First-principles data

YAlO3 (R-3c) by DFT (PBEsol) (remark: doubtful: it includes the strain energy of another functional's geometry) -> ΔH_f -3.4 eV per atom [expt.: YAlO3 (perovskite, Pnma): formation enthalpy -1813.4 kJ/mol (298 K)]
AlGa5P6 (P31m) by DFT (PBE) -> ΔH_f -0.5 eV per atom
GeSe2 (P-3m1), sheet, 1 layer by MACE-MPA-0 (machine-learned potential) (remark: doubtful: it includes the strain energy of another functional's geometry) -> ΔH_f -0.1 eV per atom
SrCd3F8 (Pm-3m) by PET-MAD-S 1.6 (machine-learned potential) -> ΔH_f -2.9 eV per atom